Formula & Space group & Method & Net magnetic moment [μB/atom] \\
\hline
cesium perrhenate (CsReO$_{4}$) & R3 & PBE0 & 0.00 \\
O$_{12}$TeTl$_{6}$ & R$\bar{3}$ & r2SCANh & 0.00 \\
magnesium tin nitride (MgSnN$_{2}$) & P$\bar{4}$m2 & r2SCAN+rVV10 & 0.00 \\
In5SnTe6 & P-3m1 & vdW-DF-cx & 0.00 \\
Ba(IO3)2 & Cc & r2SCAN+rVV10 & 0.00 \\
CrB2 & R-3m & PBEsol & 0.00 \\
ordered Hg$_{0.5}$Zn$_{0.5}$I$_{2}$ & I$\bar{4}$ & LDA & 0.00 \\
HgS$_{2}$Ta & R$\bar{3}$m & r2SCAN+rVV10 & 0.00 \\